Simulation summary

With r2SCAN+rVV10, we obtain for a freestanding (111)-oriented HfO2 thin film 6 cation layers thick, cut from the ferroelectric orthorhombic Pca2_1 phase (polar axis c, with 1 × (OH⁻ added on the positive face and H⁺ added on the negative face), doped with 2 Gd for Hf and 1 O vacancy per 45 Å² cell, dopants in the outermost cation layer at the polarization's negative face) (remark: not checked against measurements; includes a lasting rearrangement of the host) a mean effective coordination number (ECoN) of Gd of 5.85, an average nearest-neighbor bond length of Gd of 2.293 Å, an avg. Gd partial charge (Bader) of 2.12 e, a minimum distance between gadolinium atoms of 3.51 Å, a minimum distance between Gd and the oxygen vacancy of 1.83 Å and a mean change in the vectors of bonds distant from the dopant sites of 0.00 Å.